First-principles data

Mg at the Σ13 (510)[001] STGB in fcc Cu, substituting for Cu 1.2 Å from the boundary plane, one solute atom per 0.98 nm² by r2SCAN meta-GGA (remark: this method missed its lab check) => E$_{seg}$ relative to a substitutional site in bulk Cu (negative if bound) -0.09 eV